Neutral In on the Ag site in Ag$_{2}$In$_{3}$La$_{3}$Rh in No. 157 (pure-element reservoirs, 27-atom supercell) was studied in r2SCAN meta-GGA, where its defect formation energy equals -0.52 eV.

Within DFT (PBEsol), a neutral Cu interstitial defect in MnNa$_{2}$Se$_{4}$Sn in No. 81 (pure-element reservoirs, 32-atom supercell) is found to have a defect formation energy of 0.74 eV.

A neutral B interstitial defect in BaGa$_{3}$Mg in No. 119 (pure-element reservoirs, 25-atom supercell) was studied in PET-OMAD-S (machine-learned potential), where its defect formation energy equals 1.66 eV.

A neutral Zn vacancy in Co$_{2}$V$_{2}$Zn in No. 127 (pure-element reservoirs, 30-atom supercell) was studied in DFT (PBEsol), where its defect formation energy equals 2.30 eV.

Within rev-vdW-DF2, a neutral Si vacancy (next to 2 Ge, 3 Si and 5 W) in Ge$_{2}$MoSi$_{6}$W$_{3}$ in No. 6 (pure-element reservoirs, 24-atom supercell) (remark: doubtful: it includes the strain energy of another functional's geometry) is found to have a defect formation energy of 2.25 eV.

Within DFT (PBEsol), a neutral As vacancy in Ba2Ca2As2O in I4/mmm (35-atom cell, from the pure elements) is found to have a defect formation energy of 3.62 eV.

A neutral Se vacancy (4-fold site) in Ge$_{5}$Se$_{3}$Sn$_{2}$Te$_{4}$ in No. 1 (pure-element reservoirs, 28-atom supercell) was studied in PET-OMAD-S (machine-learned potential), where its defect formation energy equals 1.66 eV.

Neutral Te on the Ge site (site 2 of 4) in Ge$_{4}$SeSn$_{4}$Te$_{7}$ in No. 1 (pure-element reservoirs, 32-atom supercell) was studied in MACE-MPA-0 (machine-learned potential), where its defect formation energy equals 0.61 eV.

A neutral Hf vacancy (site 3 of 4) in Hf4TiS4Se6 in P3m1 (45-atom cell, from the pure elements) was studied in HSE06+D3(BJ) (remark: doubtful: it includes the strain energy of another functional's geometry), where its defect formation energy equals 7.85 eV.

A neutral C vacancy (site 1 of 4) in ordered Ge$_{0.75}$Si$_{0.25}$C in No. 6 (pure-element reservoirs, 32-atom supercell) was studied in SOGGA (remark: doubtful: it includes the strain energy of another functional's geometry), where its defect formation energy equals -0.70 eV.

Within r2SCAN meta-GGA, a neutral N vacancy (next to 3 Nb and 3 V) in Nb3V2N5 in P-6m2 (40-atom cell, from the pure elements) is found to have a defect formation energy of 4.35 eV.

Within r2SCAN+D3(BJ), a neutral H interstitial in La2ZnGe in Fm-3m (32-atom cell, from the pure elements) is found to have a defect formation energy of -0.16 eV.